Calculated properties

crystal & space group & theory & permittivity at 633 nm (ε1) & permittivity at 633 nm (ε2) \\
\hline
intermetallic CaPdAg4 & F-43m, No. 216 & DFT-r2SCAN & -9.1 & 9.6 \\
intermetallic Hf3Cu2Zn9 & Immm, No. 71 & DFT-r2SCAN & -4.4 & 16 \\
silver platinum sulfide AgPt2S4 & Fd-3m, No. 227 & DFT-r2SCAN & 14 & 9.9 \\
calcium iridium oxide Ca2Ir3O8 & R-3m, No. 166 & DFT-r2SCAN & 2.7 & 0.07 \\